Computed values

PBEsol predicts that the (010) surface of MgZn2Se3 (Imm2) (6.1 Å film) has an electron affinity χ of 4.00 eV.
PBE gives the trigonal B2NP (11-20) surface (P3m1, trigonal) (8.7-Å-thick slab) an electron affinity χ of 3.89 eV.
PBEsol predicts that the (001) surface plane of monoclinic scandium tantalum oxide (ScTaO4) (C2/m, monoclinic) (6.5-Å-thick slab) has an electron affinity χ of 2.76 eV.
PBE+D3(BJ) gives the (110) surface of CdO (F-43m) (14.6 Å film) an electron affinity χ of 5.31 eV.
HSE06@PBE gives the (001) surface of rock-salt MgS (Fm-3m) (12.9 Å film) an electron affinity χ of 2.32 eV.
PBE predicts that the (100) surface plane of monoclinic yttrium tantalum oxide (YTaO4) (P21, monoclinic) (5.2-Å-thick slab) has an electron affinity χ of 3.73 eV.
r2SCAN+D3(BJ) predicts that the (110) surface of chalcopyrite CuGaSe2 (I-42d) (7.9 Å film) has an electron affinity χ of 3.91 eV. In the lab, CuGaSe2 (I-42d) shows an electron affinity of 4 eV.
PBEsol predicts that the (100) surface of PbFBr (P4/nmm) (8.3 Å film) has an electron affinity χ of 3.19 eV.
PBE+D3 gives a free-standing 2D crystal of monoclinic Bi3SbTe6 (Pm, monoclinic) (number of layers: 2) (remark: doubtful) an electron affinity χ of 4.46 eV.
rSCAN predicts that the (100) surface of Cd2Hg2ZnS5 (Imm2) (8.1 Å film) has an electron affinity χ of 4.48 eV.
PBEsol predicts that a free-standing 2D crystal of AlGa5Se5S (remark: doubtful) has an electron affinity χ of 3.65 eV.
LDA predicts that a free-standing 2D crystal of Sb3In2GaSe6Te3 (remark: doubtful) has an electron affinity χ of 4.43 eV.